HSE06 gives NiV2Se6 in C2/m (remark: doubtful: it includes the strain energy of another functional's geometry) a heat of formation of -0.6 eV atom⁻¹.

LAK predicts that SeTi in Pnma, orthorhombic ((001) plane strained biaxially by -3.6%, remaining dimensions unchanged) has a reflectivity at 589 nm of 46.44 %, a refractive index at 589 nm of 2.913, an imaginary refractive index (589 nm) of 2.538, a refractive index at 193 nm of 2.430 and an imaginary refractive index (193 nm) of 1.921.

BEEF-vdW predicts that L12 MnPt3 (FM configuration) has a magnetization M of 1.1 μ_B/atom. As measured, MnPt3 (Cu3Au type, Pm-3m) has a saturation moment per atom of 1.03 μB (77 K).

HSE06+D3 predicts that ClGeH3 in Cmc21, orthorhombic ((001) in-plane biaxial strain of -2%) has an electron effective mass of 0.56 m₀.